Task: estimate the hybrid DFT (HSE06) result for NbSTe (P3m1, no. 156).
Answer: density of states within about 0.2 eV of the Fermi level 0.657 states/eV per atom

Task: estimate the hybrid DFT (HSE06) result for Ba2VO4 (I4/mmm) (+3% biaxial strain in the (100) plane).
Answer: calculated band gap 2.26 eV

Task: estimate the revTPSS result for Mg4SSeTe2 (P3m1, no. 156) (remark: doubtful: it includes the strain energy of another functional's geometry).
Answer: formation energy -1.11 eV per atom

Q: What does DFT-LDA give for InGa3PSb2As (Pmm2) (-3% uniaxial strain along [001], other dimensions held) (remark: without LO-TO splitting)?
A: The highest zone-center phonon frequency is 331 cm⁻¹.

Q: What does PET-OMat-S (machine-learned potential) give for Ag2HgCl3I (P1, no. 1)?
A: The volume is 32.8 Å³ per atom.

Task: estimate the DFT (r2SCAN) result for MgPt2Co (C2/m, no. 12).
Answer: lattice constant a 5.644 Å, lattice constant b 7.191 Å, lattice constant c 2.830 Å, density 13.69 g/cm³, mean distance to the nearest neighbour 2.687 Å and mean distance from Co to its 12 nearest neighbours 2.734 Å

Q: What does r2SCAN+rVV10 give for AgAuN4Te2 (P-1, no. 2)?
A: The volume is 25.5 Å³ per atom.

Task: estimate the PET-OMAD-S (machine-learned potential) result for RuPt2Cd (P4/mmm, no. 123).
Answer: formation energy -0.06 eV per atom

Task: estimate the r2SCAN-L result for Rb2Cu2HfS4 (C222, no. 21) (uniaxial strain ε = +1.5% along [001]).
Answer: volume 24.3 Å³ per atom

Task: estimate the r2SCAN+rVV10 result for GeIn4STe6 (P-3m1) (on the lattice of GeSc4STe6).
Answer: mean distance to the nearest neighbour 2.845 Å and mean distance from the In site to its 6 nearest neighbours 2.909 Å

Q: What does DFT (PBEsol) give for Ti2Pd3 (C2/m)?
A: The density is 9.248 g/cm³, the mean distance to the nearest neighbour is 2.649 Å, the lattice constant a is 8.699 Å, the lattice constant b is 3.820 Å, the lattice constant c is 6.117 Å and the β of the conventional cell is 132.8 °.

Task: estimate the HISS result for C15 TaV2 (Fd-3m) (-2% uniaxial strain along [110]) (remark: without LO-TO splitting).
Answer: highest zone-center phonon frequency 307 cm⁻¹

Task: estimate the r2SCAN+D3(BJ) result for TaF4 (I4/mmm, no. 139).
Answer: volume 13.0 Å³ per atom

Q: What does DFT (r2SCAN) give for MgTe (R3m, no. 160) ((0001) biaxial strain, ε = -0.5%) (remark: without LO-TO splitting)?
A: The highest zone-center phonon frequency is 276 cm⁻¹.

Task: estimate the DFT (PBEsol) result for Sr2Mg2SiGe (P4mm, no. 99) (uniaxial strain ε = -0.75% along [110]).
Answer: lowest optical phonon at the zone centre (negative if imaginary) 95.27 cm⁻¹

Task: estimate the DFT (r2SCAN) result for Ta2Nb2Pt (Cm, no. 8) (uniaxial strain ε = +2.4% along [010]) (remark: without LO-TO splitting).
Answer: highest zone-center phonon frequency 238 cm⁻¹

Q: What does DFT (r2SCAN) give for Mg5CdPt4Au2 (I4/mmm, no. 139)?
A: The lowest optical phonon at the zone centre (negative if imaginary) is 60.35 cm⁻¹.

Task: estimate the mBJ result for ordered ZnSe0.75Te0.25 (R3m, no. 160).
Answer: calculated band gap 1.80 eV

Task: estimate the DFT (PBEsol) result for FePtPdNi5 (P4/mmm, no. 123).
Answer: density of states within about 0.2 eV of the Fermi level 1.157 states/eV per atom, spin polarisation near the Fermi level -56.63 %, shear modulus (Hill average) 97.51 GPa, Young's modulus (Hill average) 256.0 GPa, elastic constant C11 326.0 GPa and elastic constant C12 180.7 GPa

Task: estimate the DFT (r2SCAN) result for AlB2N3 (P6_3mc, no. 186) (-1.5% (0001) biaxial strain, out-of-plane dimension fixed).
Answer: mean distance to the nearest neighbour 1.590 Å, shortest distance from B to its first shell of neighbours 1.518 Å and longest distance from B to its first shell of neighbours 1.653 Å

Q: What does DFT (PBEsol) give for Sn4PbGeSi2 (Cm, no. 8)?
A: The density of states within about 0.4 eV of the Fermi level is 0.168 states/eV per atom, the highest zone-centre vibration of the computed cell is 358.8 cm⁻¹ and the energy of mixing from Sn2GeSi and Sn2PbSi in the C2/m structure is 7.224 meV/atom.

Q: What does DFT (PBEsol) give for Ca4N2HCl (R-3m)?
A: The volume is 17.0 Å³ per atom.

Task: estimate the DFT (PBEsol) result for RbYS2 (P6_3/mmc, no. 194).
Answer: lowest optical phonon at the zone centre (negative if imaginary) 47.62 cm⁻¹, mean electronic relative permittivity 5.019, long-wavelength refractive index (mean over directions) 2.240 and birefringence (extraordinary less ordinary index) -0.231

Task: estimate the DSH result for P2O3 (Fdd2, no. 43).
Answer: calculated band gap 7.40 eV

Q: What does PET-MAD-S 1.6 (machine-learned potential) give for LiScRhAs (F-43m, no. 216)?
A: The shear modulus (Hill average) is 35.69 GPa, the Young's modulus (Hill average) is 97.69 GPa, the elastic constant C11 is 139.4 GPa, the elastic constant C12 is 116.2 GPa, the elastic constant C44 is 72.29 GPa and the Poisson's ratio (Hill average) is 0.369.

Task: estimate the PET-OMat-S (machine-learned potential) result for MgZn3S2SeTe (Pm, no. 6).
Answer: shear modulus (Hill average) 23.28 GPa, Young's modulus (Hill average) 60.90 GPa, highest zone-centre vibration of the computed cell 359.1 cm⁻¹, energy of mixing from Zn4S2SeTe and Mg4S2SeTe in the Pm structure 36.53 meV/atom, Poisson's ratio (Hill average) 0.308 and longitudinal speed of sound in a polycrystal 4.451 km/s

Task: estimate the DFT (PBEsol) result for PdTeO4 (C2/c, no. 15) (remark: doubtful).
Answer: lattice constant b 6.997 Å and mean distance from the Te site to its 4 nearest neighbours 1.945 Å

Task: estimate the SCAN+rVV10 result for Sr6Ca2N4Se (R3m, no. 160) ((0001) biaxial strain, ε = +0.8%).
Answer: calculated smallest direct gap 0.532 eV

Q: What does MACE-MPA-0+D3(BJ) (machine-learned potential) give for Ca2ScAgO4 (P4/mmm, no. 123)?
A: The volume is 16.1 Å³ per atom.

Q: What does DFT (PBEsol) give for SnO2 (I4/m, no. 87) (remark: without LO-TO splitting)?
A: The highest zone-center phonon frequency is 718 cm⁻¹.
When SnO2 (rutile, P42/mnm) is measured, the highest zone-centre phonon is 777 cm⁻¹ (single crystal, B2g mode).

Q: What does DFT (r2SCAN) give for Mg4InGaNb2N8 (Pm, no. 6)?
A: The density is 4.569 g/cm³, the mean distance to the nearest neighbour is 1.993 Å, the lattice constant a is 5.303 Å, the lattice constant b is 6.749 Å, the lattice constant c is 5.885 Å and the β of the conventional cell is 90.01 °.

Q: What does r2SCAN+rVV10+SOC give for Ti4CN3 (I4/mmm, no. 139)?
A: The calculated band gap is 0.00 eV.